Computed values

Within r²SCAN, the (001) surface plane of Ti2Nb3N5 (titanium niobium nitride) (C2/m, monoclinic) (9.7 Å film) is found to have a surface formation energy of 2.0 J/m^2.

The (11-20) surface of SrLaIr2Ga2 (P-3m1) (6.4 Å film) was studied in HSEsol (remark: doubtful: it includes the strain energy of another functional's geometry), where its surface formation energy equals 1.3 J/m^2.